Computed values

LDA gives HfI₆V (space group P3̄1m, no. 162) (remark: not the ground state) a largest atomic spin magnetic moment of 2.274 μB. HSE06+D3(BJ) gives H₂Hg₂O₃ (space group P3̄m1, no. 164) (cell parameters taken from H₂Cd₂O₃) (remark: without LO-TO splitting) a highest optical phonon frequency at Γ of 3848 cm-1. WC gives AgAuCaMgZn (space group C222₁, no. 20) an atomic volume of 20.5 A^3/atom. GAM gives GaRuSr₂ (space group R3m, no. 160) a ΔH_f of 0.10 eV per atom. PET-MAD-S 1.6 (machine-learned potential) gives CdCu₂GeSe₂Te₂ (space group Fmm2, no. 42) a ΔH_f of -0.31 eV per atom. r²SCAN0 predicts that CsOsF6 (space group R-3) (-1.5% uniaxial strain along [1-100]) has a computed bandgap energy of 5.03 eV. LDA gives YScCu2Ga2 (space group P-3m1) (at 9 GPa) a computed bandgap energy of 0.00 eV. PBEsol gives Al₂As₂InP (space group Cm, no. 8) an atomic volume of 23.5 A^3/atom. HLE17 gives CaAl2O4 (space group P21/m) (+0.8% biaxial strain in the (001) plane) a computed minimum direct energy gap of 6.417 eV. r²SCAN+SOC predicts that rock-salt PbTe (uniaxial strain ε = +0.75% along [110]) (remark: doubtful: the gap is so narrow that the bands may be crossed or inverted) has a computed minimum direct energy gap of 0.146 eV. In experiments on unstrained PbTe (rocksalt, Fm-3m), the smallest direct gap is 0.32 eV (300 K, direct). PBEsol gives LiSc2NbO6 (space group R3) (+4.5% biaxial strain in the (0001) plane) an elastic strain energy of 41.95 meV/atom and a direction-averaged in-plane stress σ_ip (positive for tension) of 12.46 GPa. PET-OMAD-S (machine-learned potential) gives GaBN2 (space group P-4m2) a highest Γ-point phonon frequency of the simulation cell of 923.9 cm-1. PBEsol predicts that AgCu (space group I4₁/amd, no. 141) has a (ρλ)_avg over directions of 7.547 10⁻¹⁶ Ω m², a ρλ figure of merit for basal-plane transport of 7.581 10⁻¹⁶ Ω m², a ρλ product along [001] of 7.482 10⁻¹⁶ Ω m² and an isotropic Poisson ratio (VRH) of 0.411. MACE-MPA-0 (machine-learned potential) gives ScTiRuFe (space group F-43m) a ΔH_f of -0.42 eV per atom. HSE06 gives Si (space group C2/m) (+3% biaxial strain in the (001) plane) a computed bandgap energy of 0.61 eV. Measurements on unstrained Si (α) find a band gap of 1.1 eV. r2SCAN gives HgMgSe₄Zn₂ (space group R3m, no. 160) (remark: doubtful) a lattice thermal conductivity κ_L along c at 300 K of 0.429 W/m-K. HSE06 gives La₂O₂Zn (space group I4/mmm, no. 139) an atomic volume of 22.1 A^3/atom. HSE06 predicts that CsKS2 (space group Imm2) has a crystallographic density D_x of 2.498 g/cm3, a mean NN distance of 2.716 Å, a lattice constant a of 4.990 Å, a b lattice parameter of 7.190 Å, a lattice parameter c of 8.751 Å and a mean distance d_avg of the 6 nearest atoms from the K site of 3.376 Å. HSE06 gives CsRbTe2 (space group Pmc21) (+1% biaxial strain in the (001) plane) (remark: without LO-TO splitting) a highest optical phonon frequency at Γ of 177 cm-1. HSE06 predicts that CuMoV₂ (space group P4/mmm, no. 123) has an atomic volume of 13.4 A^3/atom. r2SCAN gives CdGaSe₂Te₂Tl (space group C2, no. 5) (remark: doubtful) a direction-averaged optical dielectric constant of 8.959 and a directionally averaged long-wavelength refractive index of 2.993. PBEsol predicts that CrCuTe₄ (space group P2/m, no. 10) has a ΔH_f of -0.08 eV per atom. r2SCAN predicts that AlCoIrZr (space group F4̄3m, no. 216) has a Debye temperature from elastic wave velocities of 390.2 K. PBEsol predicts that In3SbSe2 (space group I4/mmm) (+2.4% uniaxial strain along [110], other dimensions held) has a mean NN distance of 2.834 Å, a minimum distance from In to its nearest neighbors of 2.772 Å and a longest In–X distance (X = first-shell neighbor) of 3.029 Å. HSE12s predicts that B₂Eu (space group I4/mmm, no. 139) (cell parameters taken from EuC₂) has a magnetization M of 2.32 μB/atom. PBEsol predicts that HfSnTi₂ (space group Pmmm, no. 47) has an electrical resistivity at 300 K of 46.5 μΩ-cm. PBEsol gives Na2MgGeTe4 (space group I-42m) a C44 of 8.66 GPa and an isotropic Poisson ratio (VRH) of 0.339. HSEsol gives NaAlVO4 (space group I-4) an atomic volume of 14.3 A^3/atom. r2SCAN predicts that In₃LaPt (space group I4mm, no. 107) ((001)-plane biaxial strain: +1%) has an ε_zz (z normal to the (001) plane) of -1.154 %. PBEsol gives Bi₂PdPt₂ (space group R3̄m, no. 166) a lowest zone-centre optic mode frequency (negative when imaginary) of 80.40 cm-1. r2SCAN gives Be₂F₆Mg (space group P3̄1m, no. 162) a computed minimum direct energy gap of 9.635 eV. optB88-vdW gives Pt₂S₂Te₄Zr (space group P3m1, no. 156) ((0001)-plane biaxial strain: +2.25%) an atomic volume of 25.9 A^3/atom.